Simulation summary

Formula, Symmetry, Case, Functional, Remark, Anisotropic part (A∥ − A_iso)/2 of the ⁶³Cu hyperfine interaction [MHz]
GaP, -, "Cu dopant on a Ga site, charge -1, spin 1/2, about C1 symmetry, nucleus: Cu with 4 P at 2.29 to 2.30 Å, part of the defect and with the most spin", HSE, "transition-metal guests' couplings missed their lab check; the orbital term is left out, and may be large", -97.4
Ge, -, "substitutional Cu, at the measured lattice, charge 0, spin 1/2, about Cs symmetry, nucleus: Cu with 4 Ge at 2.30 to 2.38 Å, part of the defect and with the most spin", HSE, "transition-metal guests' couplings missed their lab check; probably depends on the cell's size; sensitive to the k-mesh; rough, as it's sensitive to the k-mesh; the orbital term is left out, and may be large", 39.7
alpha-quartz SiO2, "P3_221, No. 154", "Ge dopant on a Si site adjacent to an interstitial Cu atom, charge +2, spin 1/2, about C1 symmetry, nucleus: Cu with 4 O at 1.88 to 2.24 Å, part of the defect and with the most spin", HSE, "transition-metal guests' couplings missed their lab check; the orbital term is left out, and may be large", 289
tetragonal GeO2, -, "Cu dopant on a Ge site, charge 0, spin 3/2, about Cs symmetry, nucleus: Cu with 6 O at 1.90 to 1.98 Å, part of the defect and with the most spin", PBEsol on HSE06 geometries, "transition-metal guests' couplings missed their lab check; not a gapped ground state in this method; the orbital term is left out, and may be large", -8.81
ZnO, -, "Cu dopant on a Zn site adjacent to a S dopant on an O site, charge +2, spin 1/2, about C1 symmetry, nucleus: Cu with 2 O at 1.82 Å, 1 S at 2.18 Å and 2 Zn at 2.59 to 2.72 Å, part of the defect and with the most spin", PBEsol on HSE06 geometries, "transition-metal guests' couplings missed their lab check; the orbital term is left out, and may be large", -136
hexagonal La2O3, P-3m1, "Cu on La's site, charge -1, spin 1/2, about Cs symmetry, nucleus: Cu with 4 O at 1.93 to 2.12 Å and 2 La at 3.20 Å, part of the defect and with the most spin", DD-PBE0 on HSE06 geometries, "transition-metal guests' couplings missed their lab check; the orbital term is left out, and may be large", -258